Q: What does LAK ΔSCF on r²SCAN geometries give for an In atom (neighbours O at 2.06, 2.09, 2.11, 2.13 and 2.21 Å; nearest metal Ga at 3.13 Å; 2.48 Å from the defect) at an O vacancy (charge +2; the missing O was bonded to 3 In and 1 Ga; nearest metals Ga at 2.1 Å, In at 2.5 Å, In at 2.5 Å, In at 2.6 Å and Zn at 2.8 Å) in amorphous In-Ga-Zn-O (In:Ga:Zn = 4:1:1) (remark: not checked against measurements; a learned potential made the glass; without the cell's charged background, about 0.2 eV higher per unit of positive charge)?
A: The core-level In 3d binding-energy shift (relative to its element's mean in the defect-free film) is 0.28 eV.

Q: What does HSE06 ΔSCF on r²SCAN geometries give for an In atom (with a share of the trapped electrons; neighbours O at 2.19, 2.21, 2.22, 2.34 and 2.52 Å; nearest metal In at 2.66 Å; 4.64 Å from the defect) at an O vacancy holding one H (charge -1; as H on metal; the missing O was bonded to 1 In, 1 Ga and 1 Zn; nearest metals Zn at 1.5 Å, Ga at 2.0 Å, In at 2.8 Å, In at 3.2 Å and Ga at 3.3 Å) in a-InGaZnO4 (cooling rate 270 K/ps) (remark: not checked against measurements; a learned potential made the glass; it may ionize in a larger cell; metals trap two of the electrons, and in HSE06 such forms are almost never as stable as charge +1; without the cell's charged background, about 0.2 eV higher per unit of positive charge)?
A: The core-level In 3d binding-energy shift (relative to its element's mean in the defect-free film) is -0.51 eV.

Q: What does r²SCAN ΔSCF give for an In atom (with a share of the trapped electrons; neighbours O at 2.12, 2.13, 2.14 and 2.19 Å; nearest metal In at 3.02 Å; 1.69 Å from the defect) at an O vacancy (charge 0; the missing O was bonded to 4 In; nearest metals In at 1.7 Å, In at 1.9 Å, In at 2.1 Å, In at 2.6 Å and Zn at 3.2 Å) in amorphous In-Ga-Zn-O (In:Ga:Zn = 5:1:3) (remark: not checked against measurements; a learned potential made the glass; it may ionize in a larger cell)?
A: The core-level In 3d binding-energy shift (relative to its element's mean in the defect-free film) is -0.40 eV.

Q: What does HSE06 ΔSCF on r²SCAN geometries give for an In atom (neighbours O at 2.07, 2.07, 2.07, 2.16 and 2.19 Å; nearest metal In at 3.15 Å) in a-In2O3 (defect-free, quenched sample 2) (remark: not checked against measurements; a learned potential made the glass)?
A: The core-level In 3d binding-energy shift (relative to its element's mean in the defect-free film) is -0.30 eV.

Task: estimate the LAK ΔSCF on r²SCAN geometries result for an In atom (neighbours O at 2.10, 2.16, 2.16, 2.27 and 2.36 Å; H at 1.84 Å; nearest metal Ga at 2.85 Å; 1.84 Å from the defect) at an O vacancy holding two H (charge 0; as two H on metals; the missing O was bonded to 3 In and 1 Zn; nearest metals Zn at 2.1 Å, In at 2.2 Å, In at 2.3 Å, In at 2.5 Å and Zn at 3.1 Å) in amorphous In-Ga-Zn oxide (In:Ga:Zn = 4:2:3) (remark: not checked against measurements; a learned potential made the glass).
Answer: core-level In 3d binding-energy shift (relative to its element's mean in the defect-free film) 0.14 eV

Q: What does LAK ΔSCF on r²SCAN geometries give for an In atom (neighbours O at 2.03, 2.08, 2.12, 2.12 and 2.25 Å; nearest metal Ga at 3.00 Å; 2.3 Å from the defect) at an O vacancy (charge +2; the missing O was bonded to 3 In; nearest metals In at 2.3 Å, In at 2.5 Å, In at 2.7 Å, Ga at 3.3 Å and Ga at 3.9 Å) in amorphous In-Ga-Zn-O (In:Ga:Zn = 1:2:1) (remark: not checked against measurements; a learned potential made the glass; without the cell's charged background, about 0.2 eV higher per unit of positive charge)?
A: The core-level In 3d binding-energy shift (relative to its element's mean in the defect-free film) is 0.02 eV.

Q: What does r²SCAN ΔSCF give for an In atom (with a share of the trapped electrons; neighbours O at 2.08, 2.19, 2.29, 2.49 and 2.51 Å; nearest metal Ga at 2.62 Å; 2.97 Å from the defect) at interstitial H (charge -1; as a hydroxyl; nearest metals In at 2.8 Å, In at 2.8 Å, In at 2.9 Å, In at 3.0 Å and In at 3.1 Å) in amorphous In-Ga-Zn-O (In:Ga:Zn = 2:1:1) (remark: not checked against measurements; a learned potential made the glass; it may ionize in a larger cell; metals trap two of the electrons, and in HSE06 such forms are almost never as stable as charge +1; includes a lasting rearrangement of the glass; without the cell's charged background, about 0.2 eV higher per unit of positive charge)?
A: The core-level In 3d binding-energy shift (relative to its element's mean in the defect-free film) is -0.44 eV.

Q: What does PBEsol ΔSCF on r²SCAN geometries give for a native In interstitial in ZB InP (charge +1, atom: In with 4 P at 2.69 to 2.70 Å and 6 In at 3.09 to 3.10 Å, part of the defect) (remark: such values missed their lab check, which had only other elements; one k-point can split like atoms by about 0.3 eV)?
A: The core-level In 3d binding-energy shift (relative to the perfect crystal) is -0.06 eV.

Q: What does LAK ΔSCF on r²SCAN geometries give for an In atom (with a share of the trapped electrons; neighbours O at 2.11, 2.13 and 2.25 Å; nearest metal Zn at 2.76 Å; 2.4 Å from the defect) at interstitial H (charge -1; as a hydroxyl; nearest metals Zn at 2.2 Å, In at 2.4 Å, In at 2.6 Å, In at 2.7 Å and Ga at 3.0 Å) in amorphous In-Ga-Zn-O (In:Ga:Zn = 3:1:2) (remark: not checked against measurements; a learned potential made the glass; metals trap two of the electrons, and in HSE06 such forms are almost never as stable as charge +1; without the cell's charged background, about 0.2 eV higher per unit of positive charge)?
A: The core-level In 3d binding-energy shift (relative to its element's mean in the defect-free film) is -0.63 eV.

Q: What does LAK ΔSCF on r²SCAN geometries give for an In atom (with a share of the trapped electrons; neighbours O at 2.11, 2.21, 2.31 and 2.52 Å; nearest metal Ga at 2.56 Å; 3.98 Å from the defect) at interstitial H (charge -1; as a hydroxyl; nearest metals Ga at 2.5 Å, In at 2.7 Å, Ga at 2.8 Å, In at 3.0 Å and Zn at 3.1 Å) in amorphous In-Ga-Zn-O (In:Ga:Zn = 1:1:2) (remark: not checked against measurements; a learned potential made the glass; the structure isn't a minimum in HSE06; metals trap two of the electrons, and in HSE06 such forms are almost never as stable as charge +1; includes a lasting rearrangement of the glass; without the cell's charged background, about 0.2 eV higher per unit of positive charge)?
A: The core-level In 3d binding-energy shift (relative to its element's mean in the defect-free film) is 0.02 eV.

Task: estimate the HSE06 ΔSCF on r²SCAN geometries result for an In atom (neighbours O at 2.08, 2.09, 2.13, 2.18 and 2.20 Å; nearest metal Ga at 2.88 Å; 2.38 Å from the defect) at an O vacancy (charge +2; the missing O was bonded to 1 In and 2 Ga; nearest metals Ga at 2.0 Å, In at 2.4 Å, Ga at 2.5 Å, Ga at 3.4 Å and Ga at 3.7 Å) in a-InGaO (In:Ga = 1:5) (remark: not checked against measurements; a learned potential made the glass; the structure isn't a minimum in HSE06; includes a lasting rearrangement of the glass; without the cell's charged background, about 0.2 eV higher per unit of positive charge).
Answer: core-level In 3d binding-energy shift (relative to its element's mean in the defect-free film) 0.67 eV

Task: estimate the r²SCAN ΔSCF result for an In atom (neighbours O at 2.16, 2.17, 2.17 and 2.23 Å; H at 1.76 Å; nearest metal Zn at 3.05 Å; 1.76 Å from the defect) at an O vacancy holding two H (charge +2; as one H on metal and a hydroxyl; the missing O was bonded to 3 In; nearest metals In at 2.1 Å, In at 2.2 Å, In at 2.9 Å, Zn at 3.5 Å and In at 3.6 Å) in a-InZnO (In:Zn = 1:5) (remark: not checked against measurements; a learned potential made the glass; without the cell's charged background, about 0.2 eV higher per unit of positive charge).
Answer: core-level In 3d binding-energy shift (relative to its element's mean in the defect-free film) 0.15 eV

Q: What does HSE06 ΔSCF on r²SCAN geometries give for an In atom (with a share of the trapped electrons; neighbours O at 2.13, 2.25, 2.28 and 2.32 Å; nearest metal Zn at 2.62 Å; 4.24 Å from the defect) at interstitial H (charge -1; as a hydroxyl; nearest metals Zn at 2.5 Å, Zn at 2.5 Å, Zn at 2.6 Å, Zn at 2.6 Å and In at 2.7 Å) in a-InZnO (In:Zn = 1:2) (remark: not checked against measurements; a learned potential made the glass; it may ionize in a larger cell; metals trap two of the electrons, and in HSE06 such forms are almost never as stable as charge +1; without the cell's charged background, about 0.2 eV higher per unit of positive charge)?
A: The core-level In 3d binding-energy shift (relative to its element's mean in the defect-free film) is -0.46 eV.

Q: What does HSE06 ΔSCF on r²SCAN geometries give for an In atom (with a share of the trapped electrons; neighbours O at 2.14, 2.26, 2.27 and 2.40 Å; nearest metal In at 2.94 Å; 3.17 Å from the defect) at interstitial H (charge -1; as a hydroxyl; nearest metals In at 2.6 Å, Zn at 2.7 Å, In at 2.7 Å, In at 2.7 Å and Zn at 2.8 Å) in a-InZnO (In:Zn = 2:1) (remark: not checked against measurements; a learned potential made the glass; it may ionize in a larger cell; metals trap two of the electrons, and in HSE06 such forms are almost never as stable as charge +1; without the cell's charged background, about 0.2 eV higher per unit of positive charge)?
A: The core-level In 3d binding-energy shift (relative to its element's mean in the defect-free film) is -0.54 eV.

Q: What does r²SCAN ΔSCF on HSE06 geometries give for an In atom (bonded to 5 O at 2.08 to 2.20 Å; 2.2 Å from the defect's centre; 2.4 Å into the amorphous In3GaZn2O8 from the interface) at an O vacancy (charge 0; 1.6 Å into the amorphous In3GaZn2O8 from the interface) in a stack of amorphous In3GaZn2O8 with an amorphous HfO2 overlayer (remark: atoms' shifts narrowly missed their lab check; one small model of the interface)?
A: The core-level In 3d binding-energy shift (relative to the mean line inside the amorphous In3GaZn2O8 without the defect) is -0.33 eV.

Q: What does LAK ΔSCF on r²SCAN geometries give for an In atom (with a share of the trapped electrons; neighbours O at 2.06, 2.07, 2.18 and 2.18 Å; nearest metal In at 2.72 Å; 2.48 Å from the defect) at interstitial H (charge -1; as a hydroxyl; nearest metals Ga at 2.3 Å, In at 2.5 Å, In at 2.5 Å, In at 2.8 Å and Ga at 2.9 Å) in amorphous In-Ga-Zn-O (In:Ga:Zn = 3:1:1) (remark: not checked against measurements; a learned potential made the glass; it may ionize in a larger cell; metals trap two of the electrons, and in HSE06 such forms are almost never as stable as charge +1; includes a lasting rearrangement of the glass; without the cell's charged background, about 0.2 eV higher per unit of positive charge)?
A: The core-level In 3d binding-energy shift (relative to its element's mean in the defect-free film) is -0.71 eV.

Task: estimate the LAK ΔSCF on r²SCAN geometries result for an In atom (neighbours O at 2.06, 2.08, 2.12, 2.54 and 2.54 Å; H at 1.74 Å; nearest metal Zn at 3.03 Å; 1.74 Å from the defect) at interstitial H (charge -1; as H on metal; nearest metals In at 1.7 Å, In at 2.0 Å, Ga at 2.6 Å, Ga at 2.7 Å and Ga at 3.5 Å) in amorphous In-Ga-Zn-O (In:Ga:Zn = 3:2:1) (remark: not checked against measurements; a learned potential made the glass; usually not the lowest form at this charge; without the cell's charged background, about 0.2 eV higher per unit of positive charge).
Answer: core-level In 3d binding-energy shift (relative to its element's mean in the defect-free film) -0.47 eV

Task: estimate the LAK ΔSCF on r²SCAN geometries result for a metal with a share of the trapped electrons at an O vacancy (charge 0) in amorphous In-Zn oxide (In:Zn = 1:1) (remark: not checked against measurements; a learned potential made the glass; some sites may ionize in a larger cell; some sites aren't minima in HSE06; some sites include a lasting rearrangement of the glass).
Answer: core-level In 3d binding-energy shift (relative to its element's mean in the defect-free film, mean over 15 sites where that is In) -0.16 eV, core-level In 3d binding-energy shift (relative to its element's mean in the defect-free film, lowest of 15 sites where that is In) -0.70 eV, core-level In 3d binding-energy shift (relative to its element's mean in the defect-free film, highest of 15 sites where that is In) 0.20 eV, scatter (1σ) of the core-level In 3d binding-energy shift (over 15 sites where that is In) 0.21 eV, core-level In 3d binding-energy shift (relative to its element's mean in the defect-free film, mean over the 5 sites where it's bonded to 3 O) -0.11 eV and core-level In 3d binding-energy shift (relative to its element's mean in the defect-free film, mean over the 6 sites where it's bonded to 4 O) -0.18 eV

Q: What does r²SCAN ΔSCF give for an In atom (with a share of the trapped electrons; neighbours O at 2.20, 2.21, 2.23, 2.26 and 2.39 Å; nearest metal Zn at 2.88 Å; 1.75 Å from the defect) at an O vacancy (charge 0; the missing O was bonded to 2 In and 2 Zn; nearest metals In at 1.7 Å, Zn at 2.3 Å, In at 2.5 Å, Zn at 2.6 Å and Zn at 3.1 Å) in a-InZnO (In:Zn = 1:3) (remark: not checked against measurements; a learned potential made the glass; it may ionize in a larger cell; includes a lasting rearrangement of the glass)?
A: The core-level In 3d binding-energy shift (relative to its element's mean in the defect-free film) is -0.59 eV.

Q: What does LAK ΔSCF on r²SCAN geometries give for a random atom in amorphous In-Ga-Zn-O (In:Ga:Zn = 2:1:2) (defect-free) (remark: not checked against measurements; a learned potential made the glass)?
A: The core-level In 3d binding-energy shift (relative to its element's mean in the defect-free film, highest of 8 sites) is 0.22 eV, the scatter (1σ) of the core-level In 3d binding-energy shift (over 8 sites) is 0.22 eV, the core-level O 1s binding-energy shift (relative to its element's mean in the defect-free film, mean over 32 sites) is -0.09 eV, the core-level O 1s binding-energy shift (relative to its element's mean in the defect-free film, lowest of 32 sites) is -0.72 eV, the core-level O 1s binding-energy shift (relative to its element's mean in the defect-free film, highest of 32 sites) is 0.51 eV and the scatter (1σ) of the core-level O 1s binding-energy shift (over 32 sites) is 0.32 eV.

Q: What does LAK ΔSCF on r²SCAN geometries give for a metal with a share of the trapped electrons at an O vacancy holding one H (charge -1; with two electrons trapped on metals) in a-InGaO (In:Ga = 1:1) (remark: not checked against measurements; a learned potential made the glass; without the cell's charged background, about 0.2 eV higher per unit of positive charge; some sites may ionize in a larger cell; most sites are probably less stable than at charge +1)?
A: The core-level In 3d binding-energy shift (relative to its element's mean in the defect-free film, mean over the 4 sites where it's bonded to 4 O) is -0.70 eV and the core-level In 3d binding-energy shift (relative to its element's mean in the defect-free film, mean over the 4 sites where it's bonded to 5 O) is -0.48 eV.

Task: estimate the HSE06 ΔSCF result for an In atom (bonded to 4 O at 2.09 to 2.15 Å and 1 F at 2.10 Å; bonded to the added F; 0.8 Å into the amorphous InGaZnO4 from the interface) at an O vacancy with added 2 F (charge 0; 1.3 Å into the amorphous InGaZnO4 from the interface) in a stack of amorphous SiO2 on amorphous InGaZnO4 (remark: atoms' shifts narrowly missed their lab check; one small model of the interface).
Answer: core-level In 3d binding-energy shift (relative to the mean line inside the amorphous InGaZnO4 without the defect) 1.38 eV